Simulation summary

| Compound | Space group | Method | Remark | Result |
|---|---|---|---|---|
| tetragonal Sn2CsI5 | I4/mcm, #140 | r2SCAN+rVV10 | - | electron effective mass m* 0.31 m₀ |
| monoclinic GaInSi2S2 | P2_1/m, #11 | HSE06 | - | calculated E_g (direct) 1.94 eV; volumetric mass density 3.46 g/cm3 |
| hexagonal Ga2ZnY2O7 | P6_3mc, #186 | r2SCAN | - | r2SCAN high-frequency relative permittivity 3.88 |
| trigonal Ga2BiTe2 | P-3m1, #164 | HSE06 | - | calculated E_gap 0.00 eV |
| Ti3Tc3BP2 | P-62m | r2SCAN | - | electrical resistivity at 300 K 42.4 μΩ-cm |
| rhombohedral NbInPb2O6 | R3, #146 | HSE06 | - | calculated E_gap 3.95 eV |
| orthorhombic PdK2IF3 | Amm2, #38 | HSE06 | - | calculated E_g (direct) 1.58 eV |
| rhombohedral TiHf6Ba7O21 | R-3, #148 | r2SCAN | without LO-TO splitting | highest Γ-point phonon frequency 782 cm⁻¹ |
| monoclinic FeTlSe2 | C2/m, #12 | r2SCAN | - | electron density-of-states effective mass 6.59 m₀; lightest principal electron mass 3.25 m₀; m*_e along the heaviest axis 7.04 m₀; CB to CB+1 separation ΔE at the CBM k-point 0.07 eV; valence-band DOS effective mass 2.44 m₀; minimum eigenvalue of the hole effective-mass tensor 0.93 m₀ |
| cubic Pt2K | Fd-3m, #227 | PBEsol | - | ρ(300 K) for 8 nm × 8 nm wire 33.1 μΩ-cm |
| monoclinic Zn2Cd5Tm2 | C2/m, #12 | r2SCAN | - | E_f -0.27 eV atom⁻¹ |
| trigonal PtSbTe | P3m1, #156 | r2SCAN+rVV10 | - | average volume per atom 24.2 A^3/atom |
| cubic Rh2YLu | Fm-3m, #225 | PBEsol | - | average volume per atom 18.7 A^3/atom |
| cubic CdPtZr6 | Pm-3, #200 | r2SCAN | - | volumetric mass density 8.41 g/cm3; energy relative to the most stable decomposition products 34 meV/atom; cohesion energy 5.44 eV atom⁻¹; N(E_F) 1.18 per eV per atom |
| Na3Ag3P2 | R-3m | r2SCAN+rVV10 | - | volumetric mass density 4.34 g/cm3; energy relative to the most stable decomposition products 50 meV/atom; cohesion energy 2.78 eV atom⁻¹ |
| rhombohedral Ba2As | R-3m, #166 | r2SCAN+rVV10 | - | net magnetization 0.30 μB/atom |
| cubic Bi4Pt4Li7 | P-43m, #215 | r2SCAN+rVV10 | - | E_f -0.53 eV atom⁻¹ |
| hexagonal GaZr3 | P6_3/mmc, #194 | r2SCAN | - | square root of the Fermi-surface average of v_F² 2.75 10⁵ m/s |
| rhombohedral MoPbCa2O6 | R3, #146 | at 0 K, r2SCAN | - | maximum r_ij^S 31.76 pm/V; clamped Pockels figure of merit n³r maximised over direction 343.7 pm/V; highest ratio of constant-strain n³r to relative permittivity along the field 8.38 pm/V |
| MgCuGa2 | Cmcm | r2SCAN | - | average volume per atom 15.9 A^3/atom |
| Ga4GeSiS4 | R3m | r2SCAN+rVV10 | - | average volume per atom 21.7 A^3/atom |
| tetragonal Zn2Ir5GeB2 | P4/mbm, #127 | r2SCAN | - | average volume per atom 12.7 A^3/atom |
| orthorhombic Mo2BC | Cmcm, #63 | r2SCAN+rVV10, from the Fermi surface | - | mean intraband plasma frequency 4.87 eV |
| orthorhombic NbOBr3 | Imm2, #44 | an independent-particle absorption spectrum (r2SCAN+D4, shifted to HSE06's gap) | - | independent-particle electronic dielectric constant 4.82; V-number 7.0; polarization-dependent absorption edge shift 0.38 eV; calculated blueshift of the optical absorption onset from the electronic band gap 0.10 eV |
| orthorhombic Pt2PdFe3 | Cmmm, #65 | r2SCAN+rVV10, from the Fermi surface | - | mean intraband plasma frequency 6.29 eV |
| SrAlSiN3 | Cc | DD-r2SCANH with spin-orbit coupling | - | calculated E_gap 5.43 eV |
| cubic CoMgNaH6 | F-43m, #216 | HSE06 | - | calculated E_gap 4.45 eV |
| B1 CaTe | - | r2SCAN with spin-orbit coupling | - | r²SCAN valence-band split-off gap Δ_so 0.872 eV; valence-band-edge spin splitting calculated with r²SCAN 0.000 meV; Rashba spin-orbit coupling strength at the top of the valence band in r2SCAN 0.00 eV Å; conduction-band-edge spin splitting calculated with r²SCAN 0.000 meV; Rashba coupling strength α_R at the bottom of the conduction band in r2SCAN 0.00 eV Å |
| tetragonal Ti3HfAs2 | I4mm, #107 | r2SCAN | - | average volume per atom 16.6 A^3/atom |
| trigonal CuPd2LiH | P3m1, #156 | r2SCAN | - | E_f -0.21 eV atom⁻¹ |
| MoPt2 | Immm | r2SCAN | - | solar absorptance of a flat surface 34 %; negative of the ratio of the real to the imaginary part of the permittivity at 633 nm 0.00; optical reflectance for 633 nm light 60 %; daylight transmittance at a film thickness of 10 nm 10 %; polarization-dependent reflectance difference (633 nm) 5 points; second-highest principal plasma energy divided by the highest 0.65 |
| tetragonal Sr2SiP4 | I-42d, #122 | HSE06 | - | calculated E_gap 1.49 eV |